* trigonal ordered Mg$_{0.5}$Cd$_{0.5}$BeTe$_2$ (P3m1, No. 156): DFT (PBEsol) average volume per atom 28 Å3/atom
* cubic ordered Hf$_{0.5}$Zr$_{0.5}$Mn$_2$ (F$\bar{4}$3m, No. 216), parallel spin configuration: DFT (PBEsol) unit-cell parameter a 6.902 angstrom, ρ 9.888 g/cc, mean NN distance 2.579 angstrom
* tetragonal Cs$_2$FeBrF$_6$ (I4/mmm, No. 139), collinear AFM, moments changing sign from one (110) plane to the next: r2SCAN meta-GGA calculated E$_{gap}$ 1.2 eV
* tetragonal intermetallic Ti$_4$RuRh (P4/mmm, No. 123): DFT-LDA electronic density of states near the Fermi level (within about 0.2 eV) 0.796 states/eV per atom
* orthorhombic intermetallic HfZrAg (Immm, No. 71): PET-MAD-S 1.6 (machine-learned potential) G$_H$ 46.43 GPa, modulus of elasticity (Hill average) 120.7 GPa, maximum zone-centre phonon frequency ω$_{max}$ of the modelled cell 198.6 cm-1, energy relative to the ordered P4/mmm structure -0.423 meV per atom, VRH Poisson's ratio 0.300, polycrystalline longitudinal sound velocity 4.029 km/s
* MgSc3Pt2 (P4/mmm): MS-PBEl average volume per atom 19 Å3/atom
* orthorhombic ordered Sn$_{0.5}$Si$_{0.5}$O$_2$ (Cmmm, No. 65): HSE06 hybrid DFT Debye temperature from elastic constants 760.0 K
* trigonal VPt$_3$Se$_5$Te$_3$ (P3m1, No. 156): HSE03 net magnetic moment μ 0.1 μ_B/atom
* rhombohedral TcCuF$_6$ (technetium copper fluoride) (R$\bar{3}$, No. 148), (0001) biaxial strain, ε$_∥$ = +1.5%, ε$_⊥$ = 0: r2SCAN meta-GGA (remark: doubtful: the average over energy may be far from the value at the Fermi level itself, and can even change the other way) electronic density of states near the Fermi level (within about 0.2 eV) 1.534 states/eV per atom
* monoclinic In$_3$B$_2$As$_2$Sb$_3$ (Cm, No. 8): r2SCAN meta-GGA mean B-site bond distance (CN = 4) 2.322 angstrom
* Ni2SiO4 (Fd-3m), -1.5% uniaxial strain along [111], other dimensions held: DFT (PBEsol) conduction-band effective mass 1.05 m_0
* In6P2AsSb3 (P3m1): TASK calculated E$_{gap}$ 0.0 eV
* WCo3 (P-6m2): r2SCAN meta-GGA net magnetic moment μ 1.2 μ_B/atom
* orthorhombic KRhGeS$_4$ (Imma, No. 74): r2SCAN meta-GGA median of the energy distribution of optical transitions 3.480 eV
* PbHg4S5 (I4/mmm), at 2 GPa: PET-OMat-S (machine-learned potential) average volume per atom 22 Å3/atom
* YFe2CoC (P4/mmm): HSE06 hybrid DFT average volume per atom 14 Å3/atom